{"formula": "Pt2Mo-type Ni2V(001)", "case": "slab thickness = 7.5 Å", "xc": "DFT-PBEsol", "nearest-neighbor distance averaged over all atoms [Å]": 2.458, "distance between the top and bottom atomic planes of the slab [Å]": 6.154, "minimum atomic pair distance r_min [Å]": 2.447}